Calculated properties

r2SCAN gives NbFeRuAl (space group F-43m, #216) a slope of Eg versus pressure of -6.5 meV/GPa, a theoretical dE_g/d ln V of 1.53 eV, a theoretical direct-gap volume deformation potential aV of 3.24 eV and a bulk modulus under hydrostatic loading of 235 GPa.
r2SCAN gives Pd3PtB2 (space group Pm) a stiffness coefficient c11 of 230 GPa, a stiffness coefficient c12 of 153 GPa, a stiffness coefficient c13 of 204 GPa, a stiffness coefficient c22 of 273 GPa, a stiffness coefficient c23 of 150 GPa and a stiffness coefficient c33 of 242 GPa.
r2SCAN+rVV10 predicts that C₁₆H₂₂CuN₄O₁₀ (space group P-1, #2) has a Cu local moment of 0.70 μ_B.
r2SCAN gives KZnUN₃ (space group P2₁/m, #11) a 3p-projected electron count per K site in the occupied bands of 6.0, a band center ε_3p − E_VBM of occupied K states of -13.73 eV, a 3d-projected electron count per Zn site in the occupied bands of 9.9, a band center ε_3d − E_VBM of occupied Zn states of -6.36 eV, a 6d-projected electron count per U site in the occupied bands of 2.0 and a band center ε_6d − E_VBM of occupied U states of -3.17 eV.
r2SCAN predicts that HfZrGe₂Sb₂ (space group P4mm, #99) has a Vzz(Hf) of -5.62 ×10²¹ V/m², an electric field gradient asymmetry η at the hafnium nucleus of 0.00, a Hf NQCC (absolute value) of 458 MHz, a highest NQR transition frequency for Hf of 98.1 MHz, a Vzz(Zr) of -1.31 ×10²¹ V/m² and an electric field gradient asymmetry η at the zirconium nucleus of 0.00.
r2SCAN+rVV10 gives CaInBi₂ (space group P4/mmm, #123) a total DOS at the Fermi energy calculated with SOC of 0.38 per eV per atom.
r2SCAN gives TaNb₂V (space group P4/mmm, #123) a magnitude of ms(V) with SOC of 1.59 μ_B.
r2SCAN predicts that AgAl₆ (space group R-3, #148) has a partial DOS of Ag 4d states at EF per eV and Ag atom of 0.090 and a partial DOS of Al 3p states at EF per eV and Al atom of 0.24.
r2SCAN gives NaLiLu₂F₈ (space group Cmcm, #63) a closest Li–F contact distance of 1.87 Å, a closest Lu–F contact distance of 2.16 Å and a closest Na–F contact distance of 2.19 Å.
r2SCAN shifted to the HSE06 gap gives RbLi₂BN₂ (space group I4/mmm, #139) a refractive index extrapolated to infinite wavelength of 1.87, an ε∞ of 3.51, a refractive index n (λ = 589 nm) of 1.91, a static electronic birefringence of 0.225, an optical anisotropy Δn (589 nm) of 0.247 and an Abbe coefficient of 34.
r2SCAN+U gives CuRuO₃ (space group Im-3, #204) a magnetization of 0.35 T and a P(EF) of -100 %.
r2SCAN gives La2YAlC (space group P4/mmm) an imaginary part of the interband dielectric function at 0.5 eV of 30, an imaginary part of the interband dielectric function at 0.75 eV of 25, an imaginary part of the interband dielectric function at 1 eV of 22, an imaginary part of the interband dielectric function at 1.25 eV of 22, an imaginary part of the interband dielectric function at 1.5 eV of 22 and an imaginary part of the interband dielectric function at 2 eV of 20.
r2SCAN+rVV10 shifted to the HSE06 gap predicts that CsPHSe3 (space group C2/m) has a theoretical absorption edge offset above Eg of 0.56 eV, a photon energy hν at the 10 per micron onset of direct absorption of 3.34 eV, an optical absorption coefficient for vertical transitions at a wavelength of 589 nm of 0.00 per μm and a photovoltaic efficiency limit of a 0.5 μm film from direct optical transitions of 8.2 %.
r2SCAN gives Y₃Pd₂Au (space group Cmmm, #65) a free-carrier plasma frequency of 5.64 eV, a root-mean-square Fermi velocity of 6.59 ×10⁵ m/s, an electrical resistivity times electron MFP of 10.7 ×10⁻¹⁶ Ω m², a minimum plasma frequency of 5.39 eV, a largest intraband plasma frequency of 5.95 eV and a ρλ product along the best axis of 9.74 ×10⁻¹⁶ Ω m².
r2SCAN+rVV10 gives C₁₄H₁₅BrO₃ (space group P2₁, #4) an electron DOS effective mass of 24 mₑ, a NC (300 K) of 3e+21 per cm³, an energy separation between the two lowest conduction bands of 0.00 eV, an effective mass of a hole (m*h) of 12 mₑ, a hole DOS effective mass of 9.2 mₑ and a valence band effective density of states Nv at room temperature of 7e+20 per cm³.
HSE06 predicts that C₁₃H₁₆N₄O₂ (space group P-1, #2) has a theoretical minimum direct band gap of 3.63 eV and a theoretical Eg (with SOC) of 3.61 eV.